DFT results

tetragonal CsRbBrI in I4/mmm, No. 139 by GGA-PBEsol → ρ_calc 4.409 g/cm³, average nearest-neighbor distance ⟨d_NN⟩ 3.693 Å, lattice parameter a 6.093 Å, cell length c 17.25 Å, average bond length from Cs to its 14 closest atoms 3.985 Å, average bond length from Rb to its 14 closest atoms 3.976 Å
tetragonal ordered In0.25Ga0.75Te in I-42m, No. 121 by GGA-PBE → ρ_calc 5.790 g/cm³, average nearest-neighbor distance ⟨d_NN⟩ 2.897 Å, lattice parameter a 8.283 Å, cell length c 6.976 Å, average bond length from In to its 4 closest atoms 2.847 Å, average bond length from Ga to its 4 closest atoms 3.188 Å
Co2Os in C2/c by GGA-PBEsol → ρ_calc 15.16 g/cm³, average nearest-neighbor distance ⟨d_NN⟩ 2.467 Å, lattice parameter a 7.556 Å, lattice constant b 4.375 Å, cell length c 4.861 Å, β (conventional cell) 122.8 deg
cubic CaLa3 in Pm-3m, No. 221 by GGA-PBE → ρ_calc 4.997 g/cm³, average nearest-neighbor distance ⟨d_NN⟩ 3.772 Å, lattice parameter a 5.334 Å, average bond length from Ca to its 12 closest atoms 3.772 Å, average bond length from La to its 12 closest atoms 3.772 Å
monoclinic HfSiN2O in Cm, No. 8 by GGA-PBE → ρ_calc 5.774 g/cm³, average nearest-neighbor distance ⟨d_NN⟩ 1.779 Å, lattice parameter a 5.521 Å, lattice constant b 9.858 Å, cell length c 5.373 Å, β (conventional cell) 99.72 deg
B2 TaW by GGA-PBE → ρ_calc 17.75 g/cm³, average nearest-neighbor distance ⟨d_NN⟩ 2.809 Å, average bond length from Ta to its 8 closest atoms 2.809 Å, average bond length from W to its 8 closest atoms 2.809 Å
orthorhombic Cd2Zn2Se3S in Fmm2, No. 42 by GGA-PBE → ρ_calc 5.059 g/cm³, average nearest-neighbor distance ⟨d_NN⟩ 2.477 Å, lattice parameter a 8.277 Å, lattice constant b 8.323 Å, cell length c 11.90 Å, average bond length from S to its 4 closest atoms 2.480 Å
hexagonal DyLaRu6B3C in P-6m2, No. 187 by GGA-PBE → ρ_calc 9.920 g/cm³, average nearest-neighbor distance ⟨d_NN⟩ 2.314 Å, lattice parameter a 5.558 Å, cell length c 5.958 Å, average bond length from B to its 6 closest atoms 2.194 Å, average bond length from C to its 6 closest atoms 2.175 Å
tetragonal IrPtCu2Al8 in P422, No. 89 by GGA-PBE → ρ_calc 6.507 g/cm³, average nearest-neighbor distance ⟨d_NN⟩ 2.562 Å, lattice parameter a 6.104 Å, cell length c 5.001 Å, average bond length from Pt to its 10 closest atoms 2.614 Å, average bond length from Ir to its 10 closest atoms 2.575 Å
orthorhombic Co3Fe3P4 in Pmm2, No. 25 by GGA-PBE → ρ_calc 6.631 g/cm³, average nearest-neighbor distance ⟨d_NN⟩ 2.205 Å, lattice parameter a 3.151 Å, lattice constant b 6.255 Å, cell length c 5.950 Å, average bond length from Fe to its 4 closest atoms 2.234 Å
triclinic ZnCdSn2As2P2 in P1, No. 1 by r2SCAN meta-GGA → ρ_calc 5.133 g/cm³, average nearest-neighbor distance ⟨d_NN⟩ 2.470 Å, lattice parameter a 5.886 Å, lattice constant b 5.889 Å, cell length c 7.170 Å, average bond length from Zn to its 4 closest atoms 2.438 Å
monoclinic Ag2Al2SeS3 in C2, No. 5 by GGA-PBEsol → ρ_calc 4.293 g/cm³, average nearest-neighbor distance ⟨d_NN⟩ 2.342 Å, lattice parameter a 11.99 Å, lattice constant b 5.661 Å, cell length c 5.739 Å, β (conventional cell) 117.9 deg